amorphous 3:1:1 indium-gallium-zinc oxide, O atom (bonded to 3 In and 1 Zn; 3.91 Å from the defect) at an O vacancy holding one H (charge -1; as H on metal; the missing O was bonded to 3 In and 1 Zn; nearest metals In at 2.0 Å, Zn at 2.2 Å, In at 2.3 Å, In at 2.3 Å and Ga at 3.0 Å) by r2SCAN meta-GGA (remark: such values missed their lab check; a learned potential made the glass; it may ionize in a larger cell; metals trap two of the electrons, and in HSE06 such forms are almost never as stable as charge +1; includes a lasting rearrangement of the glass) => electric quadrupole coupling constant C_Q of the O-17 nucleus -0.87 MHz, asymmetry η_Q of the quadrupole coupling tensor 0.41
gaseous AlCl2(hfac), name: dichloro(hexafluoroacetylacetonato)aluminium by G0W0@ωB97X-D3(BJ)//ωB97X-D3(BJ) => negative of the energy of occupied level 1 relative to vacuum, counted from the highest, degenerate levels grouped 11.2 eV
C on Si's site near the interface of SiO2 on the polar faces of 4H-SiC (model 3), 5.1 Å into the amorphous SiO2 from interface 1, the Si face, (0001), of 4H-SiC against SiO2, at a site bonded to 4 O by HSE06 hybrid DFT (remark: one site in one model) => total spin magnetisation in charge state 0 0.00 μB, shortest bond length of the C atom, to O, charge state 0 1.394 angstrom, IAO atomic charge of C for the defect in charge state 0 0.81 e
Si(100)-(2×1), with one H on each dimer atom, band of the Si-H stretch of SiH bonded to three Si (4 modes per cell) at the reacting site before the step Si-H* + Mo(NtBu)2(NMe2)2 → Si-Mo(NtBu)2(NMe2)* + HNMe2, 1.2 nm² cell by DFT (PBEsol) (remark: not checked against measurements; rough, from few k-points) => IR intensity per cell summed over both in-plane directions 75 km/mol
molybdenum (space group Im3̄m, No. 229), Cu randomly substituted for Mo, 3.0 per 100 lattice sites, atoms at rest, averaged over directions by PBEsol + Kubo-Greenwood => residual resistivity ρ_0 19.7 μΩ-cm, concentration-normalised residual resistivity of the defects 6.6 μΩ cm per % of sites
β-Si₃N₄(0001) surface with 6.0 OH groups and 6.0 NH groups per nm², etch step (*N)Si(OH)3 + H2O(g) → *NH + Si(OH)4(g) (H2O breaking the last Si-N back bond, with a neighbouring group of the surface as the proton's relay; once the site has reacted with 2 H2O), 1.50 nm² cell by transition-state theory on rev-vdW-DF2//r²SCAN+rVV10 (remark: r2SCAN+rVV10 missed its lab check on barriers; the reference surface relaxed to a lower form; the surface is metastable, as it has a lower form) => common logarithm of the rate in s⁻¹ per empty site for crossing the barrier from the gas at 1 Torr and 25 °C -16.9, common logarithm of the rate in s⁻¹ per empty site for crossing the barrier from the gas at 1 Torr and 250 °C -9.5, common logarithm of the rate in s⁻¹ per empty site for crossing the barrier from the gas at 1 Torr and 600 °C -5.4, log10 of the rate constant in s⁻¹ for reaction from the adsorbed state at 25 °C -15.4, log10 of the rate constant in s⁻¹ for reaction from the adsorbed state at 250 °C -4.0, log10 of the rate constant in s⁻¹ for reaction from the adsorbed state at 600 °C 2.1
gallium(III) arsenide, Ta in an interstitial position, charge +2, spin 3/2, about Td symmetry, nucleus: Ta with 4 Ga at 2.67 to 2.68 Å and 6 As at 2.84 Å, part of the defect and with the most spin by r²SCAN on HSE06 geometries (remark: transition-metal guests' couplings missed their lab check; the orbital term is left out, and may be large; the isotropic part lacks core polarization; in a test radical the isotropic part was over 25% off the all-electron value) => ¹⁸¹Ta anisotropic hyperfine parameter b (A∥ = a + 2b) 0.00 MHz
the gas-phase protolysis MoCl3F + HF → MoCl2F2 + HCl by transition-state theory with Eckart tunneling on ωB97M-V//ωB97X-D3(BJ) (remark: this method missed its lab check on rates) => log10 rate constant (cm3 molecule-1 s-1, 100 °C, high-P limit) -18.6, log10 rate constant (cm3 molecule-1 s-1, 200 °C, high-P limit) -17.4, log10 rate constant (cm3 molecule-1 s-1, 300 °C, high-P limit) -16.6, log10 rate constant (cm3 molecule-1 s-1, 400 °C, high-P limit) -16.0
hafnon (hafnium orthosilicate), Sb-for-Hf substitution, net spin 1 μB at charge 0 and 0 μB at charge -1 by HISS (remark: one charge is never the lowest (negative U); such values missed their lab check) => reorganization energy in charge state 0, from the optimized geometry of charge state -1 1.25 eV, Huang–Rhys factor S for relaxation in charge state 0 from the geometry of charge state -1 22, effective vibrational energy ħΩ of the charge 0 state along the 0/-1 configuration coordinate 50 meV, reorganization energy in charge state -1, from the optimized geometry of charge state 0 1.36 eV, Huang–Rhys factor S for relaxation in charge state -1 from the geometry of charge state 0 24, effective vibrational energy ħΩ of the charge -1 state along the 0/-1 configuration coordinate 50 meV
intermediate state in Ga-O bond cleavage by H₃PO₄(aq) in Ga₂O₃ modeled as the cluster GaF₂(H₂O)-OGa(OH)₂(H₂O), 3 further explicit waters, etchant at 1 mol/L, a path on which the metal first binds the new group; at this point: with the bond whole and a new group other than water on the metal by ωB97M-V/SMD//B3LYP-D4 => Ga-O Wiberg bond order (bond to the leaving group) 0.40, net atomic charge of the gallium centre from intrinsic atomic orbitals 1.35 e, IAO charge on the leaving O -0.81 e
aqueous oxidation of the Si-Sb bond of Si(OH)3-SbH2 (a cluster model of antimony-doped silicon) by HO2⁻, 3 further explicit waters, etchant at 1 mol/L, multistep oxidation by PBE0-D3(BJ)/SMD//B3LYP-D4 (remark: this method missed its lab check) => activation free energy at 25 °C (largest rise from the reactants or any earlier minimum) 43.2 kJ/mol, log10(k_Eyring/s⁻¹) per bond at 25 °C with 1 mol/L etchant 5.2
the reaction SiH4* → SiH3* + H* on Co/Si-terminated CoSi(100) precovered with 0.6 iPr-dad per nm², 1.56 nm² cell, iPr-dad: 1,4-diisopropyl-1,4-diazabutadiene by rev-vdW-DF2 (remark: the saddle has no imaginary mode on a rigid slab; the saddle is mainly another motion than the bond's breaking) => breaking Si-H bond distance at the TS 1.97 angstrom, net adsorbate charge at the transition state from Bader analysis -0.12 e, ΔZPE‡ (forward) -0.04 eV
gas-phase oxidative addition Rh(EtCp) + H2S → RhH(EtCp)(SH) by PW6B95-D3(BJ)//ωB97X-D3(BJ) (remark: the same calculation in ωB97M-V missed its lab check on activation energies) => TS enthalpy at 298 K vs. separated reactants (triplet path, step 2 of 2) -90.0 kJ/mol
initial complex of WH₃(O)F with BH₃ on the gas-phase ligand-exchange pathway to WH₄(O) + BH₂F, singlet by ωB97X-V => W–F distance (bond broken in the reaction) 1.88 angstrom, Mayer bond order for the tungsten–fluorine bond that undergoes cleavage in the reaction 0.94, B–H distance (bond broken in the reaction) 1.24 angstrom, Mayer bond order for the boron–hydrogen bond that undergoes cleavage in the reaction 0.76, W-H bond distance (bond that forms during the reaction) 2.15 angstrom, W–H Mayer BO (bond made in the reaction) 0.18
S-doped SiGe (F-43m, 3.7×10²⁰ cm⁻³, 1.56% of Si sites substituted), ordered alloy, periodic array of neutral dopants, at the undoped r2SCAN lattice, site symmetry -43m, no spin-orbit coupling by TASK on r²SCAN geometries (remark: not checked against measurements; another form is close in energy, and other methods may prefer it; its carriers are neither clearly free nor bound) => calculated mean height above the valence band edge of the impurity band in the forbidden gap 0.88 eV, calculated offset from the valence band maximum to the bottom of the in-gap dopant band 0.49 eV, calculated upper limit of the impurity-induced band of gap states above the valence band maximum (VBM) 1.02 eV, in-gap impurity band (IB) occupancy 98 %, dopant (S) contribution to the in-gap defect band 13 %, degree of localisation of the in-gap impurity band on the atoms neighbouring S 43 %
OH-terminated α-cristobalite SiO₂(101) with 4.9 single Si-OH groups per nm², band of the wag of OH2 bonded to La (mixed with the rock of OH2 bonded to La; one mode per cell) at the reacting site before the step La-O-H* + HfCl4 → La-O-HfCl3* + HCl (earlier: LaCp3 binds at O-H and loses Cp as CpH, then H2O replaces the grafted group's Cp with OH, releasing CpH (twice)), 1.6 nm² cell by r²SCAN+rVV10 (remark: other bonds also changed, which the equation doesn't show; less sure, as it couples to atoms that were held) => portion of the band attributable to the stated motion 52 %